compound; case; method; remark; shortest C-In bond length between adsorbate and surface [Å]; largest change in Co-C bond length on adsorption [Å]; largest Δd(C-C) on adsorption [Å]
CoCp2 adsorbed on bare In0.5Ga0.5As(110); coverage 0.69 per nm², intact; r2SCAN+rVV10; the alloy is an ordered stand-in; 2.55; 0.059; 0.029